compound, space group, case, functional, remark, electron effective mass [m0], measured
Ba3ZrTi2O9, Amm2, +1% biaxial strain in the (001) plane, r²SCAN, -, 1.08, -
Sc3B5N8, "C2, monoclinic", using the Al3B5N8 cell parameters, BLYP, -, 0.97, -
LiNaTa2O6, "R3, rhombohedral", -, PBE, -, 0.81, -
InGaS2, R3m, -, PBE+D3, -, 0.16, -
Sn2Ge2SeS2Te, Pm, -, rev-vdW-DF2, -, 0.48, -
WSeTe, Cm, -0.8% biaxial strain in the (001) plane, rVV10, -, 0.53, -
CdZnW2O8, P2, +0.8% biaxial strain in the (100) plane, PBEsol, doubtful, 1.74, -
Na2MgMn3O8, "R-3m, rhombohedral", -, PBE, -, 1.52, -
ScGa2AlO6, Cm, at 3 GPa, PBE, -, 0.34, -
Ge5Si9, R3m, "+1% biaxial strain in the (10-10) plane, other dimensions held", PBEsol, doubtful: the gap is so narrow that the bands may be inverted, 0.27, -
InGa3O6, "Cm, monoclinic", (100) in-plane biaxial strain of +3.6%, PBE, -, 0.18, -
SrPbZr2O6, "I-42m, tetragonal", (001) in-plane biaxial strain of +1.5%, PBEsol, doubtful, 0.49, -
Y3In2Al3N8, Cm, -, PBEsol, -, 0.47, -
Mg3CdZn2Se6, "P3m1, trigonal", using the Mg3CdZn2S6 cell parameters, PBE, -, 0.15, -
rutile titanium(IV) oxide, "P4_2/mnm, tetragonal", "ε_[001] = -2.4%, uniaxial", PBE, doubtful, 0.82, "unstrained TiO2 (anatase, I41/amd): electron mass 1 m_e (smallest effective mass, slightly oxygen-deficient)"
Mg5S4Se, "R3m, rhombohedral", -, r²SCAN, -, 0.26, -
ScNbO4, P-4m2, on the lattice of YNbO4, PBEsol, doubtful, 0.61, -
SnC (tin monocarbide), "P6_3mc, hexagonal", (0001) in-plane biaxial strain of +1%, PBEsol, -, 0.08, -
In2Ga6Se5S3, "P3m1, trigonal", "ε_[11-20] = +1.6%, uniaxial", PBE+D3(BJ), -, 0.12, -
Al6P5As, "P3m1, trigonal", -, PBEsol, -, 0.32, -
Cs2LiBiBr6, Fm-3m, -0.5% uniaxial strain along [111], GLLB-SC, doubtful, 0.56, -
Bi4S3Te3, R3m, -, PBE+D3(BJ), doubtful: the gap is so narrow that the bands may be inverted, 0.23, -
Li2W2O7 (lithium ditungstate), "P-1, triclinic", (001) in-plane biaxial strain of -2%, PBEsol, -, 3.31, -
HfSn3S8, -, sheet, rSCAN, -, 0.34, -
InGa3Se4, P3m1, -1% biaxial strain in the (0001) plane, PBE+D3(BJ), -, 0.10, -
CdZnS2, "Ima2, orthorhombic", "-4.5% biaxial strain parallel to (100), zero out-of-plane strain", r2SCAN+rVV10, -, 0.18, -
MgCd2HgS4, "P3m1, trigonal", -, PBEsol, -, 0.11, -
TlAlH4, "I4/mcm, tetragonal", (001) in-plane biaxial strain of +4.5%, GLLB-SC, -, 0.33, -
Sn2HfGeSi2N8, Pm, +1.6% biaxial strain in the (001) plane, LDA, -, 0.32, -
SrAl2ZrO6, "P4/mmm, tetragonal", P = 6 GPa, r²SCAN, -, 0.63, -
RbNbN2, "R-3m, rhombohedral", -, PBE, -, 0.48, -
KSbS2, "R-3m, rhombohedral", -, PBE, -, 0.25, -